DFT results

According to r2SCAN+U, tetragonal NiO6Sr2Ta (space group I4/m, tetragonal) (remark: the magnetic order is undecided) has a maximum magnetic moment on an individual atom of 1.23 μ_B, a Js of 0.10 T, a modulus of the electron spin polarization P(EF) of 100 % and a min(E_non-FM) − EFM of 0.0 meV per magnetic atom.

According to r2SCAN+rVV10, trigonal I8P3Y8 (space group P-3m1, trigonal) (remark: the magnetic order is undecided) has a maximum magnetic moment on an individual atom of 0.34 μ_B, a Js of 0.03 T, a modulus of the electron spin polarization P(EF) of 25 % and a min(E_non-FM) − EFM of 0.0 meV per magnetic atom.

According to r²SCAN, monoclinic CrNi2Si2V (space group P2_1/m, monoclinic) has a maximum magnetic moment on an individual atom of 2.94 μ_B, a Js of 0.00 T, a modulus of the electron spin polarization P(EF) of 0.0 % and a min(E_non-FM) − EFM of -67 meV per magnetic atom.

At the r2SCAN+U level, rhombohedral F6MnSn (space group R-3, rhombohedral) shows a maximum magnetic moment on an individual atom of 4.28 μ_B, a Js of 0.00 T and a min(E_non-FM) − EFM of -3 meV per magnetic atom.

According to r²SCAN, C14 Ni3SiTa2 has a maximum magnetic moment on an individual atom of 0.57 μ_B, a Js of 0.44 T and a modulus of the electron spin polarization P(EF) of 5 %.

According to r2SCAN+U+rVV10, LiMnTiI6 (space group P312) (remark: the magnetic order is undecided) has a maximum magnetic moment on an individual atom of 4.63 μ_B, a Js of 0.24 T and a min(E_non-FM) − EFM of 0.0 meV per magnetic atom.

According to r2SCAN+rVV10, tetragonal BaCuF4 (space group I4/mcm, tetragonal) has a maximum magnetic moment on an individual atom of 0.76 μ_B, a Js of 0.00 T and a min(E_non-FM) − EFM of -1 meV per magnetic atom.

At the r2SCAN+rVV10 level, rhombohedral Br3NaPd (space group R-3, rhombohedral) shows a maximum magnetic moment on an individual atom of 1.16 μ_B, a Js of 0.00 T and a min(E_non-FM) − EFM of -7 meV per magnetic atom.

According to r²SCAN, tetragonal Cu2FeMnS4 (space group P-42_1m, tetragonal) has a maximum magnetic moment on an individual atom of 4.02 μ_B, a Js of 0.08 T, a modulus of the electron spin polarization P(EF) of 56 % and a min(E_non-FM) − EFM of -155 meV per magnetic atom.

According to r2SCAN+U, rhombohedral O3TiV (space group R3c, rhombohedral) has a maximum magnetic moment on an individual atom of 1.96 μ_B, a Js of 0.00 T and a min(E_non-FM) − EFM of -57.9 meV per magnetic atom.

At the r2SCAN+U level, Cs2CoO3 (space group P-6m2) shows a maximum magnetic moment on an individual atom of 2.87 μ_B, a Js of 0.00 T and a min(E_non-FM) − EFM of -166 meV per magnetic atom.

At the r²SCAN level, triclinic BaO5RuZn (space group P-1, triclinic) shows a maximum magnetic moment on an individual atom of 1.00 μ_B, a Js of 0.22 T and a modulus of the electron spin polarization P(EF) of 100 %.

According to r²SCAN, MnFe2Co (space group Fm-3m) has a maximum magnetic moment on an individual atom of 3.31 μ_B, a Js of 2.61 T, a modulus of the electron spin polarization P(EF) of 68 % and a min(E_non-FM) − EFM of 104 meV per magnetic atom.

At the r²SCAN level, tetragonal AgCuF6K2 (space group P4/mbm, tetragonal) (remark: the magnetic order is undecided) shows a maximum magnetic moment on an individual atom of 0.90 μ_B, a Js of 0.00 T, a modulus of the electron spin polarization P(EF) of 0.0 % and a min(E_non-FM) − EFM of -2 meV per magnetic atom.

At the r²SCAN level, tetragonal NbO3Ti2 (space group P4/mmm, tetragonal) shows a maximum magnetic moment on an individual atom of 0.08 μ_B, a Js of 0.05 T, a modulus of the electron spin polarization P(EF) of 9 % and a min(E_non-FM) − EFM of 0.6 meV per magnetic atom.

At the r²SCAN level, monoclinic CrH2ORb (space group C2, monoclinic) shows a maximum magnetic moment on an individual atom of 2.12 μ_B and a Js of 0.00 T.

At the GGA-PBE level, monoclinic CrO4Rb3 (space group P2_1/m, monoclinic) shows a maximum magnetic moment on an individual atom of 0.72 μ_B, a Js of 0.07 T, a modulus of the electron spin polarization P(EF) of 100 % and a min(E_non-FM) − EFM of 5 meV per magnetic atom.

According to r²SCAN, cubic FeTe2 (space group Pa-3, cubic) (remark: the magnetic order is undecided) has a maximum magnetic moment on an individual atom of 3.18 μ_B, a Js of 0.00 T and a modulus of the electron spin polarization P(EF) of 0.0 %.

At the r²SCAN level, EuLu3Al4 (space group I4/mmm) shows a maximum magnetic moment on an individual atom of 6.83 μ_B, a Js of 0.00 T, a modulus of the electron spin polarization P(EF) of 0.0 % and a min(E_non-FM) − EFM of -30 meV per magnetic atom.

At the r2SCAN+U level, CsCrWCl6 (space group C2) shows a maximum magnetic moment on an individual atom of 3.39 μ_B and a Js of 0.00 T.

According to r²SCAN, trigonal Al6Au3Fe (space group P3m1, trigonal) has a maximum magnetic moment on an individual atom of 1.25 μ_B, a Js of 0.00 T, a modulus of the electron spin polarization P(EF) of 0.0 % and a min(E_non-FM) − EFM of -39 meV per magnetic atom.

At the r2SCAN+U level, MoP2O7 (space group P-1) shows a maximum magnetic moment on an individual atom of 1.13 μ_B, a Js of 0.00 T and a min(E_non-FM) − EFM of -1 meV per magnetic atom.

According to r2SCAN+U, trigonal Cl6MoTlV (space group P3m1, trigonal) has a maximum magnetic moment on an individual atom of 2.52 μ_B and a Js of 0.26 T.

According to r²SCAN, tetragonal CuF4K (space group I4/mcm, tetragonal) has a maximum magnetic moment on an individual atom of 1.11 μ_B, a Js of 0.00 T and a min(E_non-FM) − EFM of -210 meV per magnetic atom.